First-principles data

## cementite-type Pd3P
DFT (r2SCAN) results
net spin moment: 0.00 μB per atom

## Mn2Ge (No. 225)
DFT (r2SCAN) results
net spin moment: 0.00 μB per atom

## Mg4TlSb3 (No. 123)
DFT (r2SCAN) results
volume: 29.8 Å3/atom

## Li7Al (Pm-3)
DFT-PBE results
crystal density: 0.86 g/cc
atomization energy per atom: 1.86 eV/atom
total DOS at the Fermi energy: 0.36 per eV per atom

## HgNiMnO4 (No. 74)
DFT-PBE results
crystal density: 7.62 g/cc
energy relative to competing phases: 67 meV atom⁻¹
atomization energy per atom: 4.03 eV/atom
total DOS at the Fermi energy: 0.06 per eV per atom

## Rh2O3 (R-3c)
r²SCAN+U results
volume: 10.6 Å3/atom

## Cd(OH)2·H2O (No. 8)
r²SCAN+D4 results
enthalpy of formation: -1.10 eV/atom

## MoFeSi (No. 62)
DFT (r2SCAN) results
crystal density: 7.63 g/cc
energy relative to competing phases: 32 meV atom⁻¹
atomization energy per atom: 5.29 eV/atom
total DOS at the Fermi energy: 0.52 per eV per atom

## Lu2Co12P7 (P-6)
DFT (r2SCAN) results
crystal density: 8.71 g/cc
atomization energy per atom: 4.97 eV/atom
total DOS at the Fermi energy: 0.37 per eV per atom

## SrRuSnF (No. 129)
DFT (r2SCAN) results
remark: the magnetic order is undecided
net spin moment: 0.23 μB per atom

## MgIn3 (No. 221)
the RPA on formation and cohesion (on PBEsol's orbitals) results
remark: from fcc In
compound formation energy from RPA total energies: -0.05 eV/atom

## UFeAl (No. 189)
DFT (r2SCAN) results
volume: 17.3 Å3/atom

## TmPt2Sn (No. 225)
DFT-PBE results
modulus of rigidity (G): 9 GPa
E: 27 GPa

## LiCr2As2 (No. 115)
DFT (r2SCAN) results
volume: 19.8 Å3/atom

## Cs2NaNbSn5 (No. 63)
DFT-PBE results
volume: 38.9 Å3/atom

## Li3Ru6Zn2P6 (No. 139)
DFT (r2SCAN) results
crystal density: 6.29 g/cc
energy relative to competing phases: 34 meV atom⁻¹
atomization energy per atom: 4.50 eV/atom
total DOS at the Fermi energy: 0.38 per eV per atom